Within r2SCAN meta-GGA, GaTaO4 (Cmmm) (remark: without LO-TO splitting) is found to have a highest zone-center phonon frequency of 838 cm-1. InGaP2 (P-4m2) (bands: hse06, direction: fastest, kelvin: 600, field: 100, length: 50) was studied in ensemble Monte Carlo (on r2SCAN's valleys corrected by HSE06), where its maximum drift velocity of electrons at 600 K equals 0.86 10⁷ cm/s, its field at which electrons reach 90% of their maximum velocity at 600 K equals 9.8 kV/cm, its fall of the electrons' velocity between the field of its maximum and twice that field at 600 K equals 16 %, its drift velocity of electrons at 100 kV/cm and 600 K equals 0.67 10⁷ cm/s, its mean energy of electrons at 100 kV/cm and 600 K equals 0.492 eV and its mean velocity of electrons over their first 50 nm at 100 kV/cm and 600 K equals 1.71 10⁷ cm/s. IrPdPt (P4/nmm) was studied in r2SCAN+rVV10, where its density equals 18.69 g/cm³, its energy above competing phases equals 16 meV/atom, its cohesive energy equals 6.07 eV/atom and its states at Fermi level equals 1.06 per eV per atom. Cd2LaP3Zn (Cmcm) was studied in r2SCAN+rVV10, where its density equals 5.42 g/cm³, its energy above competing phases equals -1 meV/atom and its cohesive energy equals 3.44 eV/atom.